thermal ALD TiSi (substrate: TiSi(210) with b < c < a, termination: Si, pulse order: TiBr4, SiH3N(CH3)2), doses: 10 Pa for 2 s then 100 Pa for 10 s, with 5 s purges; a mean-field microkinetic model on optB88-vdW//rev-vdW-DF2 (worse than guessing on published processes) (remark: this model missed its lab check; some by-products' volatility is assumed; saturation is unsure, as dense layers rebuild the surface; no growth of TiSi, with solid C favoured; that may be false, as this functional puts deposition too far uphill); net Si growth per cycle (300 °C): 0.00 atoms/nm²; net Ti growth per cycle (300 °C): 0.00 atoms/nm²; net Si growth per cycle (400 °C): 0.00 atoms/nm²; net Ti growth per cycle (400 °C): 0.00 atoms/nm²
gas-phase reaction MgCp(OMe) → MgCp + OMe; a collision-limit estimate on ωB97M-V//PBE0-D3(BJ) (remark: not checked against measurements); log10 of an upper bound on the high-pressure rate constant in s⁻¹ (200 °C): -26.0; log10 of an upper bound on the high-pressure rate constant in s⁻¹ (300 °C): -18.3; log10 of an upper bound on the high-pressure rate constant in s⁻¹ (400 °C): -12.9